DFT results

Within optB86b-vdW on r2SCAN geometries, substitutional yttrium on the aluminum site (YAl) in cubic nickel monoaluminide (No. 221) (remark: not checked against measurements) is found to have an Y impurity formation energy, referenced to bulk Y and bulk Al of 1.83 eV.

the reaction Mo((CH3)3CN)2(N(CH3)2)2* + H* → Mo((CH3)3CN)2(N(CH3)2)* + HN(CH3)2* on Mo(321) precovered with 7.8 H per nm² (1.67 nm² cell) was studied in RPBE//rev-vdW-DF2 (remark: the barrier may be too low, as DFT didn't follow the whole path; DFT didn't follow the whole path), where its barrier height from the separately adsorbed reactants equals 0.97 eV.

The tin–carbon complex (SnHf–CO) in m-hafnium oxide (on the O site with 4 Hf neighbours at a mean 2.20 Å, net spin 1 μB at charge -1 and 0 μB at charge -2) was studied in DFT-HSE06 (remark: one charge is never the lowest (negative U)), where its (2−/−) defect level above the top of the valence band equals 3.02 eV and its (2−/−) defect level below the bottom of the conduction band equals 2.70 eV.

Mg at an Pd site in a-Pd₈₀Si₂₀ (mean over sites) was studied in DFT-r2SCAN (remark: a learned potential made the glass), where its Bader charge of Mg equals 1.62 e, its Bader atomic volume of Mg equals 5.3 Å3, its local moment on the Mg atom equals 0 Bohr magnetons and its first-neighbour distance of the Mg atom equals 2.62 Å.